scrutinyite-type SnO2 by r²SCAN (remark: doubtful: it includes the strain energy of another functional's geometry) -> formation energy per atom -1.88 eV atom⁻¹; vs measured: SnO2 (P42/mnm): formation enthalpy = -577.6 kJ/mol (298 K)
NiAl3 [R-3m], (11-20) surface, 8.6 Å film by GGA-PBEsol -> work function 3.98 eV
Ga2NP [R3m], (11-20) surface, 3.5 Å film by GGA-PBEsol -> CBM depth below vacuum 3.36 eV
GeSiO4 [Cmmm], Ta substituting for Ge, 1 in 4 by GGA-PBEsol -> calculated width of the largest electronic gap close to EF 2.572 eV, calculated electronic gap between occupied and empty levels 0.000 eV
Hf2CN [C2/m], neutral C vacancy, 32-atom cell, from the pure elements by GGA-PBE -> formation energy 1.80 eV
KNaAlGaTe4 [I222] by rev-vdW-DF2 -> effective mass of electrons 0.27 m0
3R-NbS2 [R3m, rhombohedral], two-dimensional structure, 1 ML by PBE+D3(BJ) -> D(E) averaged from about 0.2 eV below to about 0.2 eV above EF 0.859 states/eV per atom
In2Ga3As5 [Cm, monoclinic] by GGA-PBEsol -> Hill shear modulus 34.73 GPa, polycrystalline Young's modulus (Hill) 87.92 GPa, Poisson's ratio (Voigt–Reuss–Hill average) 0.266, Vickers hardness HV from an empirical formula 5.244 GPa, aggregate compressional wave velocity VP 4.472 km s⁻¹, vt (polycrystal) 2.525 km s⁻¹
In2TeSe [R3m], sheet, 1 layer by PBE+D4 (remark: doubtful) -> VBM depth below vacuum 5.30 eV
rutile HfO2(001) surface [P42/mnm, tetragonal], film thickness 6.4 Å by GGA-PBEsol -> VBM depth below vacuum 6.51 eV
TiNbSi4 [F222], (110) surface, 8.4 Å film by PET-OMAD-S (machine-learned potential) -> specific surface energy 2.53 J/m²
Ga3Al2As2P3 [Cm, monoclinic] by PBE+D3(BJ) -> formation energy per atom -0.41 eV atom⁻¹
Ta2VC3 [C2/m, monoclinic], lead incorporated on the tantalum sublattice, 1 of 10 replaced by GGA-PBEsol -> energy of substitution 8.16 eV
cubic CaZrO3 [Pm-3m], Nb substituting for Zr, 25% Nb by PW91 (remark: doubtful) -> net spin magnetization integrated over the cell 0.000 Bohr magnetons, highest spin moment of any atom 0.000 Bohr magnetons
InCl, two-dimensional structure by HSE06 -> calculated bandgap energy 3.51 eV
MgIn2Se4 [R-3m], Ag substituting for Mg, 1 in 4 by rev-vdW-DF2 (remark: doubtful: the moment doesn't fit the electron count, so bands are partly filled on this k-mesh) -> net spin magnetization integrated over the cell 0.705 Bohr magnetons, highest spin moment of any atom 0.114 Bohr magnetons
CdZn2S2Se [P3m1], (11-20) surface, 7.9 Å film by HSE06@PBE -> VBM depth below vacuum 6.53 eV
CsK3Cl4 [Im-3m, cubic] by r²SCAN -> formation energy per atom -2.15 eV atom⁻¹
AgBi2S3Br [P21/m, monoclinic] by HSE06@PBE -> calculated bandgap energy 1.41 eV
InGa2Al2As5 [Imm2, orthorhombic] by PET-OMAD-S (machine-learned potential) -> Debye temperature ΘD from the average sound velocity 302.1 K
chalcopyrite InGaSb2 by PBE+D3(BJ) -> bulk modulus B0 46 GPa
Al2InGaP3As [Cm] by GGA-PBE -> maximum phonon frequency at Γ (simulation cell) 426.7 cm-1, alloy formation enthalpy from the Cm parent compounds In3GaP3As and Al3GaP3As 11.81 meV per atom
SrCaW2O8 [I-4, tetragonal] by GGA-PBE -> V/N 14.3 Å³ per atom
Ga8Te3SeS4, two-dimensional structure by r²SCAN (remark: doubtful) -> CBM depth below vacuum 3.78 eV